Calculated properties

Formula & Case & Theory & Remark & Result \\
\hline
bare W(110) & reaction C4H10N* + H2 → BuNH2 + H* at a full inhibitor layer of butylamine (bound by BuNH2 → C4H10N* + ½ H2; 6.1 per nm²), 1.48 nm² cell, gas at 10 Pa & transition-state theory on r2SCAN+rVV10 & this method missed its lab check on layers' densities and losses; a higher saddle may lie on the way & log10 of the reverse rate constant in s⁻¹ at 250 °C 12.0; decadic logarithm of the reaction probability per incident molecule at 250 °C -6.4 \\
bare TiN(100) surface & reaction [C2H5S]* + Ru(tmm)(CO)3 → [C2H5S]Ru(tmm)(CO)2* + CO (Ru(tmm)(CO)3 = tricarbonyl(trimethylenemethane)ruthenium) at a full inhibitor layer of diethyl sulfide (bound by Et2S → C2H5S* + C2H5*; 2.2 per nm²), 1.78 nm² cell, gas at 10 Pa & transition-state theory on optB88-vdW//r2SCAN+rVV10 & not checked against measurements; a higher saddle may lie on the way; an unconfirmed saddle; other bonds change too; with estimated vibrations & log10 of the reverse rate constant in s⁻¹ at 250 °C 3.3 \\
bare Ru(0001) & reaction Ru(acac)3 → C15H20O6Ru* + H* (by C-H scission; Ru(acac)3 = tris(acetylacetonato)ruthenium) at a full inhibitor layer of butanethiol (bound by BuSH → C4H9S* + ½ H2; 5.7 per nm²), less one molecule per cell,, 1.57 nm² cell, gas at 10 Pa & transition-state theory on r2SCAN+rVV10 & not checked against measurements; a product has no bond to the surface, and might desorb; with estimated vibrations & log10 of the reverse rate constant in s⁻¹ at 250 °C 3.9 \\